First-principles data

Within r2SCAN meta-GGA, Rh4BiP3S4 in R3, no. 146 is found to have a V/N of 16 Å³/atom.

NaTlRuF6 in F-43m, no. 216 was studied in SOGGA11 (remark: doubtful: the average over energy may be far from the value at the Fermi level itself, and can even change the other way), where its N(E) within ~0.2 eV of EF equals 0.874 states/eV per atom.

Within DFT (PBEsol), CaSiSe3 in Pm-3m, no. 221 (remark: without LO-TO splitting) is found to have a maximum zone-center phonon frequency (no LO-TO splitting) of 227 cm^-1.

Cd3Zn3SeTe5 in P3m1, no. 156 was studied in PET-MAD-S 1.6 (machine-learned potential), where its V/N equals 31 Å³/atom.